{"formula": "Ba2PtZn2", "sg": "No. 12", "case": "Pd at the Pt position (Pd(Pt)), 1 in every 6 substituted", "xc": "DFT (PBEsol)", "density of states N(E) averaged over approximately EF ± 0.4 eV [states/eV per atom]": 0.626}
{"formula": "Ti2AgAl3", "sg": "No. 166", "case": "Si at the Al position (Si(Al)), 1 in every 12 substituted", "xc": "DFT (PBEsol)", "density of states N(E) averaged over approximately EF ± 0.4 eV [states/eV per atom]": 0.832, "maximum local spin moment [Bohr magnetons]": 0.000}
{"formula": "PaO2", "sg": "Fm-3m", "xc": "DFT (r2SCAN)", "density of states N(E) averaged over approximately EF ± 0.4 eV [states/eV per atom]": 0.877}
{"formula": "Fe2Al3Si", "sg": "No. 227", "case": "Ga at the Fe position (Ga(Fe)), 1 in every 8 substituted", "xc": "DFT (r2SCAN)", "remark": "doubtful: the average over energy may be far from the value at the Fermi level itself, and can even change the other way", "density of states N(E) averaged over approximately EF ± 0.4 eV [states/eV per atom]": 0.493}
{"formula": "HfNi3Ge2", "sg": "P63/mmc", "case": "neutral Ge-on-Ni antisite (11-fold site), 36-atom cell", "xc": "hybrid DFT (HSE06)", "density of states N(E) averaged over approximately EF ± 0.4 eV [states/eV per atom]": 0.335}
{"formula": "KBaTa2O6", "sg": "No. 225", "case": "neutral N at an interstitial site (N(i)), supercell of 30 atoms", "xc": "DFT (r2SCAN)", "density of states N(E) averaged over approximately EF ± 0.4 eV [states/eV per atom]": 0.153}
{"formula": "LaRh4Sn6", "sg": "No. 121", "xc": "mTASK", "density of states N(E) averaged over approximately EF ± 0.4 eV [states/eV per atom]": 0.354}
{"formula": "La2Au2Al", "sg": "No. 127", "case": "neutral vacancy on the La sublattice (V(La)), supercell of 30 atoms", "xc": "HSE12s", "density of states N(E) averaged over approximately EF ± 0.4 eV [states/eV per atom]": 0.627}
{"formula": "HfZrCN", "sg": "No. 156", "case": "O at the N position (O(N)) (site 1 of 3), 1 in every 9 substituted", "xc": "DFT (r2SCAN)", "density of states N(E) averaged over approximately EF ± 0.4 eV [states/eV per atom]": 0.227}
{"formula": "Ti3Pt", "sg": "No. 223", "xc": "hybrid DFT (HSE06)", "density of states N(E) averaged over approximately EF ± 0.4 eV [states/eV per atom]": 0.863}
{"formula": "ScZrGa4", "sg": "No. 216", "case": "Ti at the Zr position (Ti(Zr)), 1 in every 4 substituted", "xc": "hybrid DFT (HSE06)", "density of states N(E) averaged over approximately EF ± 0.4 eV [states/eV per atom]": 0.341}
{"formula": "MgCu3Zn9", "sg": "No. 2", "xc": "r2SCAN+D3(BJ)", "density of states N(E) averaged over approximately EF ± 0.4 eV [states/eV per atom]": 0.267}
{"formula": "TaMoSe3Te", "sg": "Pmm2", "case": "neutral Mo-on-Ta antisite (next to 6 Se), 24-atom cell", "xc": "optB86b-vdW", "remark": "doubtful: the cell's symmetry or starting geometry may have kept it from a lower structure", "density of states N(E) averaged over approximately EF ± 0.4 eV [states/eV per atom]": 0.561}
{"formula": "VRh3", "sg": "Pm-3m", "xc": "optB88-vdW", "density of states N(E) averaged over approximately EF ± 0.4 eV [states/eV per atom]": 0.793}
{"formula": "Ba4SrInGa5", "sg": "No. 187", "xc": "DFT (PBEsol)", "density of states N(E) averaged over approximately EF ± 0.4 eV [states/eV per atom]": 0.594}
{"formula": "Ba2Ag4BiAs3", "sg": "No. 115", "case": "neutral vacancy on the Ag sublattice (V(Ag)) (site 1 of 3), supercell of 30 atoms", "xc": "DFT (r2SCAN)", "density of states N(E) averaged over approximately EF ± 0.4 eV [states/eV per atom]": 0.343}